Calculated properties

We ran DFT (r2SCAN) on Ba$_6$Pt$_2$Au (10$\bar{1}$0) (P$\bar{3}$1m) (20.5 Å thick film) and found that its work function is 2.27 eV.

When a (110)-oriented slab of AuZn$_2$Ga (slab thickness of about 7 Å) is calculated with DFT (r2SCAN), the work function is 4.45 eV.

When Co$_2$PtNi$_2$ (0 0 1) (C2/m) (4.0 Å thick film) is calculated with DFT-PBEsol, the work function is 4.31 eV.

We ran hybrid DFT (HSE06) on N incorporated on the S sublattice (N$_{S}$) in a sheet of NiSeS (25% N doping) (remark: doubtful: this method may have relaxed the cell to another structure than the given one) and found that its work function is 5.44 eV.

When LaPtGe$_3$ (1 0 0) (I4mm) (9.0 Å thick film) is calculated with DFT (r2SCAN), the work function is 3.87 eV.

When Zr$_4$AuGaN$_2$ (11$\bar{2}$0) (P$\bar{6}$m2) (4.9 Å thick film) is calculated with DFT-PBEsol, the work function is 3.44 eV.

When a (11$\bar{2}$0)-oriented slab of BaPdAgZn (slab thickness of about 9 Å) is calculated with DFT (r2SCAN), the work function is 3.08 eV.

We ran DFT-PBEsol on Mg$_3$Sc$_4$Hf (1 1 0) (P4/mmm) (4.5 Å thick film) and found that its work function is 3.35 eV.

We ran hybrid DFT (HSE06) on the (001) surface of Au2GeSb (Pmmn) (14.8 Å film) (remark: doubtful) and found that its work function is 4.69 eV.

We ran DFT (r2SCAN) on MgSc$_3$In$_2$ (1 1 0) (P4/mmm) (5.0 Å thick film) and found that its work function is 4.06 eV.

We ran DFT (LDA) on Br incorporated on the Te sublattice (Br$_{Te}$) (next to 3 Bi) in a sheet of BiSbSeTe$_2$ (25% Br doping) (remark: doubtful) and found that its work function is 4.38 eV.

We ran r2SCAN+SOC on La$_2$Zn$_3$Al$_6$ (10$\bar{1}$0) (P$\bar{6}$2m) (13.4 Å thick film) and found that its work function is 3.69 eV.

We ran SOGGA on a (001)-oriented slab of TiZnBi (film thickness ca. 14 Å, Miller indices {001} referred to the underlying tetragonal lattice) and found that its work function is 4.09 eV.

We ran DFT (r2SCAN) on Ti$_2$NiAl (1 0 0) (I4/mmm) (10.3 Å thick film) and found that its work function is 4.13 eV.

When IrGaGe$_2$ (1 1 0) (Cmcm) (3.6 Å thick film) is calculated with DFT (r2SCAN), the work function is 4.48 eV.

When U$_2$Co$_3$Si (10$\bar{1}$0) (P6$_3$/mmc) (8.7 Å thick film) is calculated with PBEsol+SOC, the work function is 3.56 eV.

We ran DFT-PBEsol on a freestanding sheet of Zr$_6$S$_3$Se$_8$Cl (near configuration) (remark: doubtful) and found that its work function is 5.05 eV.

When NbRuCu (1 1 0) (I4mm) (11.4 Å thick film) is calculated with DFT (r2SCAN), the work function is 4.62 eV.

When the (11-20) surface of TaWN (P3m1) (6.1 Å film) is calculated with vdW-DF, the work function is 3.36 eV.

We ran hybrid DFT (HSE06) on MgAg$_5$Ga$_6$ (0 1 0) (C2/m) (8.8 Å thick film) and found that its work function is 4.20 eV.

We ran DFT-PBEsol on ZrPtGe (0 1 0) (Pnma) (5.9 Å thick film) and found that its work function is 4.39 eV.

When La$_2$ScAg (1 1 0) (P4mm) (20.1 Å thick film) is calculated with hybrid DFT (HSE06), the work function is 2.93 eV.

We ran TASK on In$_3$Se$_2$S$_2$ (0 1 0) (C2/m) (5.8 Å thick film) and found that its work function is 5.56 eV.

When CrIr$_2$Zn (1 1 0) (P4/mmm) (9.6 Å thick film) is calculated with DFT (LDA), the work function is 5.26 eV.